First-principles data

We ran HSE06+D3 on triclinic C27H20OS2 (P-1, triclinic) and found that its calculated smallest direct gap is 2.554 eV and its hole mass (harmonic mean over directions) is 5.285 m_e.
When orthorhombic PbS (Amm2, orthorhombic) is calculated with EV93, the calculated smallest direct gap is 0.656 eV. When PbS (rocksalt, Fm-3m) is measured, the smallest direct gap is 0.41 eV (300 K, direct).
We ran GGA-PBEsol on Hf4ZrS6Se4 (P3m1) and found that its calculated smallest direct gap is 1.189 eV.
We ran DD-PBE0 on trigonal Be4CdSe5 (P3m1, trigonal) and found that its calculated smallest direct gap is 1.894 eV.
When monoclinic MgGa2HfN4 (P2/m, monoclinic) is calculated with HSE06, the calculated smallest direct gap is 2.739 eV, the hole mass (harmonic mean over directions) is 0.653 m_e and the median energy of the optical transitions is 7.829 eV.
We ran HSE06 on monoclinic W2Mo2SeTe7 (Cm, monoclinic) and found that its calculated smallest direct gap is 1.254 eV.
We ran HSE06 on monoclinic CsY5S8 (C2/m, monoclinic) (-2.4% equibiaxial strain in (001)) and found that its calculated smallest direct gap is 3.138 eV.
When trigonal Zn2Al2S2Se3 (P-3m1, trigonal) is calculated with DD-RSH-CAM, the calculated smallest direct gap is 2.102 eV.